Within DFT (r2SCAN), MoNb (Cmmm, #65) (remark: without LO-TO splitting) is found to have a maximum zone-center phonon frequency (no LO-TO splitting) of 247 cm^-1.
Within DFT (r2SCAN), As2CdMgSb2Si2 (C2, #5) is found to have an effective mass of electrons of 0.12 m_e.
Within rVV10, Hf2SSe5Zr (P3m1, #156) (uniaxial strain ∥ [11-20]: -1%) is found to have a softest optical mode frequency at q = 0 (negative if unstable) of 18.12 cm^-1.
Within DFT (r2SCAN), BiGaO3 (Cm, #8) (biaxially strained by +2% in the (001) plane) is found to have an average volume per atom of 13 Å³ per atom.
Rh5W3 (Amm2, #38) (external pressure of 4.5 GPa) was studied in hybrid DFT (HSE06), where its average volume per atom equals 14 Å³ per atom.
Al3Ga2PAs4 (Imm2) was studied in DFT (LDA) (remark: doubtful: it includes the strain energy of another functional's geometry), where its E_f equals -0.4 eV/atom.
Within hybrid DFT (HSE06), AuRb (Fm-3m, #225) (using the CsAu cell parameters) is found to have a calculated bandgap of 2.8 eV.
Sr3CaH8 (I4/mmm) was studied in HSE12s, where its bulk modulus B_0 equals 39 GPa.